PBEsol ΔSCF on r2SCAN geometries predicts that an O atom (bonded to 2 Hf at 2.06 to 2.18 Å and 1 W at 2.09 Å; 2.0 Å from the defect's centre; 2.1 Å into the orthorhombic Hf0.5Zr0.5O2 from the electrode's outer plane that the polarization points away from) at an O vacancy (3.9 Å into the orthorhombic Hf0.5Zr0.5O2 from the electrode's outer plane that the polarization points away from) in a stack of metal–insulator–metal stack of o-Hf0.5Zr0.5O2 and two W(001) contacts, enriched in oxygen by 6.0 atoms per nm² (remark: atoms' shifts narrowly missed their lab check; one small model of the interface; the stack has a lower, rebuilt form; includes a wider rearrangement of the stack) has an O 1s chemical shift relative to the same atom in the absence of the defect of 0.34 eV, a contribution of initial-state effects to the oxygen 1s XPS shift compared with the same atom without the defect of -0.01 eV and a core-hole screening contribution to the O 1s shift with respect to the same atom in the absence of the defect of 0.35 eV.

r2SCAN+rVV10//rev-vdW-DF2 predicts that Mo(PF3)6 on N/Mo(110) at an N precoverage of 4.6 atoms/nm² (slab cell with a surface area of 1.75 nm²) (remark: the same calculation in rev-vdW-DF2 missed its lab check on clean surfaces; the search may have missed a lower arrangement of the layer) has an adsorption energy ΔE_ads (exothermic negative) of -0.78 eV and a ΔE_ads relative to the clean surface (positive = weaker adsorption) of -0.12 eV.

a mean-field microkinetic model on optB88-vdW//rev-vdW-DF2 (worse than guessing on published processes) gives thermal ALD of IrSi on Si-terminated IrSi(011) (axes b < a < c) from Ir(acac)3, then SiHCl3, then H2 (doses: 10 Pa for 2 s then 100 Pa for 10 s then 100 Pa for 10 s, with 5 s purges, acac: acetylacetonate) (remark: this model missed its lab check; growth from the precursor alone may be false; the model has no sink for the precursor's carbon, so any that stays limits growth; some by-products' volatility is assumed; self-limited growth, off the film's composition) a net Ir gain per ALD cycle at a substrate temperature of 300 °C of 1.7 atoms/nm² and a net Si gain per ALD cycle at a substrate temperature of 300 °C of 1.1 atoms/nm².

r2SCAN+rVV10 gives a surface Ir atom (bonded to 9 Ir, and to C of the adsorbate; 0.1 Å above the adsorbate-free surface's top heavy atom; one of 2 alike) beside intact adsorbed C2H2 on adsorbate-free Ir(111) (coverage = 0.98/nm2) a d_min(Ir–Ir) of 2.67 Å, a max. Ir-Ir bond distance of 2.79 Å and an interatomic distance of the Ir-C bond (substrate to adsorbate) of 2.02 Å.

optB88-vdW//r2SCAN+rVV10 gives isopropoxodimethylaluminium adsorbed on amorphous SiO2 surface with an OH density of 4.1 nm⁻² (in-plane cell area 1.45 nm²) (remark: not checked against measurements; one patch of a glass that a learned potential made; the reference surface relaxed to a lower form; the slab has a lower form) an adsorption energy of the intact molecule, negative when bound of -1.93 eV.

rev-vdW-DF2 gives the reaction BHF2* → BHF* + F* on W(110) a stretched F-B bond length in the TS geometry (bond breaking) of 1.97 Å, an abs(ν_imag) at the TS, rigid slab of 280 cm⁻¹, a net Bader charge of the adsorbate at the transition state of -0.97 e and a ZPE correction to the forward barrier of -0.04 eV.

rev-vdW-DF2 gives the CO* adlayer on Mo–Si-terminated tetragonal MoSi2(110) (slab cell with a surface area of 1.25 nm²) (remark: not checked against measurements) a mean adsorption energy per adsorbate at 0.8 per nm² (negative values mean binding) of -2.03 eV, a mean adsorption energy per adsorbate at 2.4 per nm² (negative values mean binding) of -2.04 eV, a mean adsorption energy per adsorbate at 5.6 per nm² (negative values mean binding) of -2.08 eV, a mean adsorption energy per adsorbate at 6.4 per nm² (negative values mean binding) of -1.89 eV, a mean adsorption energy per adsorbate at 8.0 per nm² (negative values mean binding) of -1.59 eV and a mean adsorption energy per adsorbate at 11.2 per nm² (negative values mean binding) of -1.19 eV.

r²SCAN gives bismuth-doped InAs (F-43m) with a dopant concentration of 5.6×10²⁰ atoms/cm³ (3.12% of the arsenic replaced) (periodically arranged neutral dopants, cell fixed to the undoped r2SCAN+rVV10 one) (remark: not checked against measurements) a mean normal strain (εxx + εyy + εzz)/3 on freeing the cell of 0.314 %, a dopant-induced linear strain normalized to dopant density of 5.65 Å3 and a calculated strain-induced band-gap shift (dopant lattice strain only) of -0.052 eV.

r2SCAN+rVV10 gives ZrO2 in the polar orthorhombic Pca2₁ phase with Al on 12.5% of the cation sublattice, layered by filling adjacent cation planes ⊥ b in turn, and charge-compensating vacancies on 3.12% of O sites (zero external stress, Zr28Al4O62 periodic cell, one domain, index 1 for the long axis and 3 for the polar axis, pointing along P relative to fluorite) (remark: not checked against measurements; the polar phase is strongly distorted) a piezoelectric charge coefficient (d33) of -2.5 pm/V, a piezoelectric charge coefficient (d31) of 5.7 pm/V, a piezoelectric charge coefficient (d32) of -3.0 pm/V, a piezoelectric charge coefficient (d15) of -0.6 pm/V, a piezoelectric charge coefficient (d24) of 23.0 pm/V and a d33,f of a substrate-clamped film along the c axis of -2.00 pm/V.

PBE0-D3(BJ)//ωB97X-D3(BJ) gives the CCl3 + H⁺ + 2e⁻ channel in the electron ionization of gas-phase CHCl3 a thermodynamic energy threshold E_thr at 0 K of 17.37 eV.

HSE06+rVV10 on r2SCAN+rVV10 geometries predicts that one Au atom on unsupported monolayer h-BN with one missing N atom (relaxed adsorption geometry, approach from above, periodic sheet of 71 atoms) has a highest occupied level relative to vacuum on the atom side of -4.87 eV and a lowest unoccupied level relative to vacuum on the atom side of -1.94 eV.

a mean-field microkinetic model on r2SCAN+rVV10//rev-vdW-DF2 (worse than guessing on published processes) predicts that thermal ALD of Rh on Rh(111) from Rh(C2H4)2Cp, then O2 (doses: 10 Pa for 2 s then 100 Pa for 10 s, with 5 s purges) (remark: this model missed its lab check; the model has no sink for the precursor's carbon, so any that stays limits growth; the slab's lower magnetic state isn't used) has a T_min of the ALD window (scan range 50–400 °C) of 225 °C.

DD-r2SCAN gives an O dopant on a N site complexed with an interstitial H atom (O_N–H_i) in BN (F-43m, #216) (most stable geometry for each charge state) (remark: the pair may not be bound; not checked against measurements) a P_min (q = +2, EF at VBM), lowest principal value of the elastic dipole tensor Pij (P > 0 for expansion) of 5.0 eV, an elastic dipole tensor, middle principal component, q = +2, EF at VBM, positive if the defect expands the lattice of 7.6 eV and an elastic dipole tensor, max. principal value (q = +2, EF at VBM, > 0 for expansion) of 25.2 eV.

r2SCAN+rVV10 gives a proton bound to O at the 180° domain wall on (100) in tetragonal BaTiO3 (epitaxially strained to SrTiO3 (a and b fixed), charge state q = +1, defect at fractional coordinates (0, 0.5, 0.5) of the non-polar parent cell, one defect per 65 Å² of wall, planar wall motion) (remark: not checked against measurements; uncorrected for its images' field, which can attract the wall) a domain-wall step barrier through the defect, easier direction of 0.295 eV, a barrier to the wall stepping through the defect in the less favourable direction of 0.308 eV, an Ea for domain-wall motion past the defect (overall, easy direction) of 0.308 eV and an overall energy barrier for the domain wall to pass the defect, harder direction of 0.312 eV.

r2SCAN+rVV10 predicts that a 3-atom Ta cluster on bare θ-TaN(0001), ending in Ta (lowest-lying isomer found, unreacted with the support) (remark: this method missed its lab check; the program warned about an electronic state; the slab's magnetism may be an artefact) has an energy gain per atom on clustering of isolated adatoms (positive if clustering is favourable) of 0.44 eV, a detachment energy of one atom to an isolated adatom of 0.65 eV, an excess energy per atom relative to the bulk metal of 0.82 eV and an E_bind per atom, free-atom reference (positive = stable) of 7.48 eV.

PBEsol on r2SCAN geometries predicts that interstitial H at the intrinsic stacking fault on (111) in AlSb (F-43m) (charge +1) (remark: not checked against measurements) has a minimum segregation energy over sites in the planar fault, for the side of the polar fault on which the defect has the lower energy, negative if bound to the fault of -0.034 eV.

r²SCAN predicts that an In atom (bonded to 6 O at 2.06 to 2.36 Å) in a-InGaZnO4 at a low density of 4.75 g/cm³ (defect-free, melt-quenched sample 3) (remark: such values missed their lab check, which had only other elements; a learned potential made the glass) has a QCC C_Q for In-115 of -201 MHz and an asymmetry parameter of the nuclear quadrupole interaction of 0.77.

r2SCAN with HSE06 band edges gives an interstitial Ru atom (Ru_i) in tetragonal perovskite TiBaO3 (remark: the perfect host is probably unstable at 0 K; a lower state may be missing; less sure for a partly filled d or f shell; a charge may not be stable; the host's gap is unsure) an E(+3/+2) - E_VBM of 1.98 eV, an E_CBM - E(+3/+2) of 1.32 eV, an E(+2/+1) - E_VBM of 2.00 eV and an E_CBM - E(+2/+1) of 1.31 eV.

r2SCAN+rVV10 predicts that polar o-Hf0.5Zr0.5O2 with 6.25% of the cations replaced by Ce (one Hf15Zr15Ce2O64 quasi-random supercell as a single-domain (111) film, equibiaxial strain of -2%, Voigt axes set with 1 on the long axis and 3 on the polarization vector counted from the fluorite structure) has a clamped-ion e33 of 0.65 C/m², an e33 − e33^(0), with e33^(0) the clamped-ion term of -2.64 C/m² and a C33 at fixed internal atomic coordinates of 454 GPa.

PBEsol + Boltzmann transport with a constant mean free path gives LaCu2Sn2 (P4/nmm) (r2SCAN structure) (remark: the same calculation in r2SCAN missed its lab check) a 295 K ordinary Hall coeff. (low field, B along a, − for electrons, + for holes) of 2.58 ×10⁻¹⁰ m³/C, a RH (ordinary, B → 0, B ∥ c, T = 295 K, negative if electron-like) of 4.36 ×10⁻¹⁰ m³/C and a direction-averaged ordinary low-field Hall coefficient RH at 295 K (negative for electrons) of 3.17 ×10⁻¹⁰ m³/C.

transition-state theory on rev-vdW-DF2//r2SCAN+rVV10 predicts that the reaction Ru(dmbd)(CO)3 → Ru(CO)3* + dmbd* (Ru(dmbd)(CO)3 = tricarbonyl(2,3-dimethylbutadiene)ruthenium) at a full inhibitor layer of ethanol (bound by EtOH → C2H5O* + ½ H2; 6.7 per nm²) on TiN(100) (clean surface) (1.78 nm² slab cell, gas phase at 10 Pa) (remark: not checked against measurements; from a constrained structure, not a true saddle; the final products' energy is unknown; with estimated vibrations) has a log₁₀ of the net reaction rate per surface site (s⁻¹) at 150 °C, side reactions ignored of -55.8, a log₁₀ of the net reaction rate per surface site (s⁻¹) at 250 °C, side reactions ignored of -45.8 and a log₁₀ of the net reaction rate per surface site (s⁻¹) at 350 °C, side reactions ignored of -39.0.

PBE0-D3(BJ)/SMD//B3LYP-D4 predicts that the conversion of HF and Si(OH)3(SiH2OH) to SiH3(OH) and SiF(OH)3 in an aqueous medium (1 mol dm⁻³ in pure water, undissociated forms, no explicit solvent) (remark: checked against only a few measurements; the continuum hydrates HF too weakly) has a ΔrG(25 °C) of -152.3 kJ/mol.

r2SCAN+rVV10 gives a freestanding ZrO2 membrane with (101) faces and 4 cation layers, derived from the polar oIII polymorph (Pca2_1) (Ps along c, 1 × (OH⁻ on the + face, H⁺ on the − face) adsorbed per cell of area 37 Å²) (remark: not checked against measurements) a surface energy (mean of both faces, relative to the crystal and free H2O at 0 K) of 1.37 J/m², a relative energy (references: bulk monoclinic P21/c and free H2O, 0 K) of 828.9 meV per cation, an E(parent bulk) − E(monoclinic P21/c bulk) of 34.8 meV per cation and a H2O adsorption energy per pair of charges placed on the faces, relative to the clean slab (negative if exothermic) of -2.761 eV.

transition-state theory on rev-vdW-DF2//r2SCAN+rVV10 predicts that the reaction H* + H* → H2(g) (recombinative desorption) at the two atoms of one dimer (Si-H and Si-H) on otherwise bare Si(001)-(2×1) with one Sb atom immediately beneath the site (in-plane supercell area 2.36 nm²) (remark: r2SCAN+rVV10 missed its lab check on barriers; a lower path may exist) has a common logarithm of the reaction rate constant over the barrier (s⁻¹) at T = 400 °C of -4.3, a common logarithm of the reaction rate constant over the barrier (s⁻¹) at T = 600 °C of -0.2, a common logarithm of the reaction rate constant over the barrier (s⁻¹) at T = 800 °C of 2.4 and a common logarithm of the reaction rate constant over the barrier (s⁻¹) at T = 1000 °C of 4.1.

HSE predicts that oxygen interstitial (O_i) in a-In-Ga-Zn-O with In:Ga:Zn = 3:1:1 (site mean) (remark: a learned potential made the glass; not checked against measurements, and a related check on crystals missed) has an E(0/−2) - E_VBM of 1.61 eV.

optB88-vdW//rev-vdW-DF2 gives the elementary step SiH2Br* → SiH2* + Br* over the silicon-terminated (021) facet of C49-phase TiSi2 (axis convention a < c < b) (remark: the same calculation in rev-vdW-DF2 missed its lab check) an activation energy from the adsorbed reactant of 0.68 eV.

RPBE gives a Zr interstitial (Zr_i) in ZrSi2 (Cmcm, #63) (remark: not checked against measurements) an effective defect formation energy in the stoichiometric compound at 300 °C of 5.80 eV and a complex binding energy for Zr on Si's site and Si interstitial (energy released on pairing) of 0.61 eV.

harmonic transition-state theory on RPBE//rev-vdW-DF2 predicts that scission of AlHF* into AlH* and F* on γ-TiAl(110) terminated by Al has a log10 of the forward rate constant in s⁻¹ at 200 °C of 8.3, a log10 of the forward rate constant in s⁻¹ at 300 °C of 9.1, a log10 of the forward rate constant in s⁻¹ at 400 °C of 9.7 and a log10(k_rev/s⁻¹) at 300 °C, per site at unit coverages of 11.6.

transition-state theory on r2SCAN+rVV10 gives one Xe atom on free-standing graphene with a six-atom hole (one ring) whose 6 rim atoms each carry one H (remark: not checked against measurements; rough, by a factor of ten or more; no tunnelling) a log₁₀ of the per-pore translocation rate in s⁻¹ from gas at 25 °C and 1 bar of -65.7, a log10 of the pre-exponential factor in s⁻¹ for permeation per pore from the gas at 1 bar and 25 °C of 5.3, a log₁₀ of the per-pore translocation rate in s⁻¹ from gas at 400 °C and 1 bar of -26.0 and a log10 of the pre-exponential factor in s⁻¹ for permeation per pore from the gas at 1 bar and 400 °C of 5.4.

r²SCAN gives an O atom (bonded to 1 In and 3 Zn; 3.17 Å from the defect) at an O vacancy holding one H (charge -1; as H on metal; the missing O was bonded to 1 In, 1 Ga and 2 Zn; nearest metals Zn at 1.6 Å, In at 1.6 Å, Zn at 2.1 Å, Zn at 2.4 Å and Ga at 2.9 Å) in amorphous In-Ga-Zn oxide (In:Ga:Zn = 1:1:4) (remark: such values missed their lab check; a learned potential made the glass; it may ionize in a larger cell; metals trap two of the electrons, and in HSE06 such forms are almost never as stable as charge +1) a C_Q (e²qQ/h) of ¹⁷O of 3.06 MHz and an asymmetry parameter of the nuclear quadrupole interaction of 0.40.

PBE0-D3(BJ) on r2SCAN+rVV10 geometries predicts that the reaction Si-Si + H2O → Si-OH + H-Si of one molecule with one Si-Si bond in amorphous SiC:H with a hydrogen content of 42 at.% (simulation cell Si40C44H60) (attack on one representative Si center with 1 H, 1 C and 2 Si neighbors, breaking its 2.4 Å bond to Si with 3 C and 1 Si neighbors at 89°, 111° and 119° to that bond) (remark: the same calculation in r2SCAN+rVV10 missed its lab check on reaction energies; the glass is a bond-switching model) has an energy of the product minus that of the free molecule plus the empty glass of 0.19 eV.

r2SCAN-D4//ωB97X-D3(BJ) predicts that WO2⁻ formation by electron attachment to gas-phase WO3 with loss of a neutral oxygen atom (remark: not checked against measurements) has a thermodynamic energy threshold E_thr at 0 K of 4.27 eV.